Computed values

## Ta2WMoO11 (R3m)
HSE results
computed E$_g$: 4.2 eV

## BiInO3 (Pnma)
HSE results
computed E$_g$: 3.6 eV

## Ag4 Al3(010) (Cm, no. 8), 5.9-Å-thick slab
HISS results
computed E$_g$: 0.0 eV

## In1 Pt2 Sc1, (110) surface slab, thickness of about 9 Å, with substitution of the outermost In by Al
r²SCAN results
computed E$_g$: 0.0 eV

## B4 C1 O4(110) (I-4, no. 82), 16.1-Å-thick slab
MVS results
computed E$_g$: 5.0 eV

## Al6 Cu5 Rh1(010) (Cmmm, no. 65), 12.6-Å-thick slab
HSE results
computed E$_g$: 0.0 eV

## As4 Ir4 Se1 Te3 (R3, no. 146)
SCAN0 results
computed E$_g$: 2.4 eV

## HfTi3Cr2Ir2 (I4mm)
PBEsol+DMFT results
computed E$_g$: 0.0 eV

## Br3 Cd1 Tl1(001) (Pnma, no. 62), 15.2-Å-thick slab
HISS results
computed E$_g$: 3.9 eV

## Ir2 Y5, (001) surface slab, film thickness ~7 Å
HSE results
computed E$_g$: 0.0 eV

## Ba1 O2 Zn1(100) (Pna2$_1$, no. 33), 12.6-Å-thick slab
optB88-vdW results
computed E$_g$: 1.6 eV

## S3 Se9 Ta4 (Pm, no. 6)
HSE06+D3(BJ) results
computed E$_g$: 0.0 eV

## Co1 Ni1 Te4(010) (C2/m, no. 12), 3.8-Å-thick slab
GGA-PBEsol results
computed E$_g$: 0.0 eV

## Ag5 Ba1 Ga2(010) (Immm, no. 71), 7.5-Å-thick slab
HSE results
computed E$_g$: 0.0 eV

## ZnTe (P6422), (11-20) surface, 7.1 Å film
HISS results
computed E$_g$: 1.5 eV
experiment: bulk ZnTe (F-43m): band gap = 2.26 eV (298 K)

## CaF2 (Fm-3m), (311) surface, 21.2 Å film
r2SCAN+D4 results
computed E$_g$: 6.6 eV
experiment: bulk CaF2 (Fm-3m): band gap = 12.0 eV (approximate value)

## Pd1 Pt2 Si4(10-11) (R-3m, no. 166), 9.9-Å-thick slab
HISS results
computed E$_g$: 0.0 eV

## Al2 N1 Y6(111) (Fm-3m, no. 225), 11.0-Å-thick slab
r2SCAN+SOC results
computed E$_g$: 0.0 eV

## Hf4 Mo1 N6 Nb1 (Amm2, no. 38)
HSE results
computed E$_g$: 0.0 eV

## C1 Cr2 Ga1 (R-3m, no. 166)
HSE12 results
computed E$_g$: 0.0 eV
experiment: C1 Cr2 Ga1 (Cr2AlC type, P63/mmc): band gap = 0 eV (a metal, no gap)

## AlB2-type TiB$_2$(10-11) (P6/mmm, no. 191), 12.1-Å-thick slab
HSE results
computed E$_g$: 0.0 eV
experiment: bulk TiB2 (P6/mmm): band gap = 0 eV (a metal, no gap)

## Cl2 F2 La2 Se1 (R-3m, no. 166)
HSE06+D3 results
computed E$_g$: 3.7 eV

## Cu1 Ti4 Zn1, (110) surface slab, thickness of about 10 Å, with substitution of the outermost Cu by Ag
HSE results
computed E$_g$: 0.0 eV

## Cu2Al3 (P-3m1)
SOGGA11 results
computed E$_g$: 0.0 eV